Calculated properties

Ti3ZrO8 [Pmm2], neutral Zr vacancy, 48-atom cell, from the pure elements | GGA-PBE (remark: doubtful: it includes the strain energy of another functional's geometry) | E_f: 13.21 eV
δ-MoN [P63mc], neutral Mo vacancy (site 2 of 2), 32-atom cell, N-rich | r²SCAN | E_f: 0.10 eV
Hf2ZrCN2 [No. 164], neutral C antisite on the N site, relative to the pure elements, supercell of 24 atoms | revPBE (remark: doubtful: it includes the strain energy of another functional's geometry) | E_f: 1.44 eV
gallium aluminum phosphide GaAl5P6 [No. 1], neutral O interstitial defect, relative to the pure elements, supercell of 48 atoms | PBE+D4 (remark: doubtful: it includes the strain energy of another functional's geometry) | E_f: -1.69 eV
Zn-Ag compound ZnAg3 [No. 194], neutral Zn vacancy defect, 24-site supercell, μ_Zn at the Zn-rich limit | GGA-PBEsol (remark: doubtful) | E_f: 0.93 eV
ZrMoSe2Te2 [No. 6], neutral Se vacancy defect (site 2 of 2), relative to the pure elements, supercell of 24 atoms | rev-vdW-DF2 | E_f: 2.69 eV
magnesium zinc oxide MgZn2O3 [No. 156], neutral Mg vacancy defect (site 2 of 2), relative to the pure elements, supercell of 36 atoms | GGA-PBEsol | E_f: 8.47 eV
indium aluminum arsenide In2AlAs3 [No. 8], neutral Cu interstitial defect, relative to the pure elements, supercell of 30 atoms | MACE-MPA-0 (machine-learned potential) | E_f: 1.24 eV
ordered W0.25Mo0.75Te2 [No. 25], neutral H interstitial defect, relative to the pure elements, supercell of 24 atoms | LDA (remark: doubtful: it includes the strain energy of another functional's geometry) | E_f: 0.29 eV
MoSSe [No. 187], neutral Se self-interstitial, relative to the pure elements, supercell of 36 atoms | LDA (remark: doubtful: it includes the strain energy of another functional's geometry) | E_f: 2.09 eV
ordered Hf0.75Zr0.25O2 [No. 25], neutral O vacancy defect (site 4 of 6), relative to the pure elements, supercell of 24 atoms | GGA-PBE | E_f: 5.83 eV
tantalum tungsten molybdenum sulfide TaWMoS6 [No. 8], neutral S vacancy defect (site 4 of 6), relative to the pure elements, supercell of 27 atoms | rev-vdW-DF2 | E_f: 3.28 eV
zinc-blende InAs, neutral In vacancy defect, 32-site supercell, μ_As at the As-rich limit | GGA-PBEsol | E_f: 2.97 eV
ordered NbS1.5Se0.5 [No. 156], neutral S vacancy defect (site 3 of 3), relative to the pure elements, supercell of 24 atoms | GGA-PBE (remark: doubtful: it includes the strain energy of another functional's geometry) | E_f: 2.24 eV
ordered Sc0.5Al0.5N [No. 33], neutral Al vacancy defect, relative to the pure elements, supercell of 32 atoms | SevenNet-0 (machine-learned potential) | E_f: 8.47 eV
palladium nickel silicide PdNiSi2 [No. 11], neutral Si vacancy defect (8-fold site), relative to the pure elements, supercell of 32 atoms | PET-OMat-S (machine-learned potential) | E_f: 1.06 eV